optPBE-vdW run on Cu3Ge2NiSi2Sr4 in Fmm2, orthorhombic (remark: doubtful: the cell and its end members may not have kept one structure) finished: energy of mixing from Sr2Ni2GeSi and Sr2Cu2GeSi in the P4mm structure = 10.39 meV/atom
DFT-LDA run on CuGeNiSiSr2 in Pmm2, orthorhombic (remark: doubtful: it includes the strain energy of another functional's geometry) finished: energy of mixing from Sr2Ni2GeSi and Sr2Cu2GeSi in the P4mm structure = 25.93 meV/atom